Calculated properties

Within DFT (r2SCAN), YZn2Ge (P4/mmm) is found to have a C<sub>abs</sub>/V of a small sphere in water (400–700 nm) of 13 μm²/μm³ and a C<sub>abs</sub>/V of a small sphere in water (700–1350 nm) of 3.8 μm²/μm³.
Within DFT (r2SCAN), FeB-type hafnium monosilicide (Pnma) is found to have a C<sub>abs</sub>/V of a small sphere in water (400–700 nm) of 14 μm²/μm³ and a C<sub>abs</sub>/V of a small sphere in water (700–1350 nm) of 4.7 μm²/μm³.
hafnium zirconium phosphide (HfZrP) (Pnma) was studied in DFT (r2SCAN), where its C<sub>abs</sub>/V of a small sphere in water (400–700 nm) equals 14 μm²/μm³ and its C<sub>abs</sub>/V of a small sphere in water (700–1350 nm) equals 4.9 μm²/μm³.
Within DFT (r2SCAN), Nb4CoAs (P4/mcc) is found to have a C<sub>abs</sub>/V of a small sphere in water (400–700 nm) of 9.6 μm²/μm³ and a C<sub>abs</sub>/V of a small sphere in water (700–1350 nm) of 3.1 μm²/μm³.
Within DFT (r2SCAN), Mn3GeC (I4/mcm) is found to have a C<sub>abs</sub>/V of a small sphere in water (400–700 nm) of 14 μm²/μm³ and a C<sub>abs</sub>/V of a small sphere in water (700–1350 nm) of 4.1 μm²/μm³.
Within DFT (r2SCAN), V6GeSb (Pm-3) is found to have a C<sub>abs</sub>/V of a small sphere in water (400–700 nm) of 11 μm²/μm³ and a C<sub>abs</sub>/V of a small sphere in water (700–1350 nm) of 3.3 μm²/μm³.
Within DFT (r2SCAN), thulium rhodium boride (TmRhB<sub>4</sub>) (Pbam) is found to have a C<sub>abs</sub>/V of a small sphere in water (400–700 nm) of 12 μm²/μm³ and a C<sub>abs</sub>/V of a small sphere in water (700–1350 nm) of 6.1 μm²/μm³.
Within r2SCAN+rVV10, intermetallic SrPt<sub>2</sub>Bi<sub>2</sub> (P4/nmm) is found to have a C<sub>abs</sub>/V of a small sphere in water (400–700 nm) of 21 μm²/μm³ and a C<sub>abs</sub>/V of a small sphere in water (700–1350 nm) of 7.0 μm²/μm³.
Within DFT (r2SCAN), NbW6Mo (P4/mmm) is found to have a C<sub>abs</sub>/V of a small sphere in water (400–700 nm) of 11 μm²/μm³ and a C<sub>abs</sub>/V of a small sphere in water (700–1350 nm) of 4.6 μm²/μm³.
Within DFT (r2SCAN), intermetallic W<sub>3</sub>Ga (Pm-3n) is found to have a C<sub>abs</sub>/V of a small sphere in water (400–700 nm) of 8.6 μm²/μm³ and a C<sub>abs</sub>/V of a small sphere in water (700–1350 nm) of 4.0 μm²/μm³.
Within DFT (r2SCAN), intermetallic Pd<sub>6</sub>CuAl (P4/mmm) is found to have a C<sub>abs</sub>/V of a small sphere in water (400–700 nm) of 19 μm²/μm³ and a C<sub>abs</sub>/V of a small sphere in water (700–1350 nm) of 4.3 μm²/μm³.
Sr2Rh2As2N (C2/m) was studied in DFT (r2SCAN), where its C<sub>abs</sub>/V of a small sphere in water (400–700 nm) equals 22 μm²/μm³ and its C<sub>abs</sub>/V of a small sphere in water (700–1350 nm) equals 6.9 μm²/μm³.